DFT results

Calculations on a Zr atom (bonded to 4 Cl, and to 3 O of the surface) of intact adsorbed ZrCl4 on hydroxylated anatase TiO2(001) at a terminal OH coverage of 4.7 nm⁻² (coverage 0.78 × 10¹⁴ cm⁻²) with HSE06 ΔSCF on r2SCAN+rVV10 geometries (remark: its lab check passed, but had no case like this; the real surface's full reconstruction is left out; its calibration, in a metal, may not carry over; less sure for a transition metal in a compound) yield a Zr 3d5/2 BE (vs. E_vac of the adsorbate-free surface, one-point calibration to experiment) of 187.94 eV.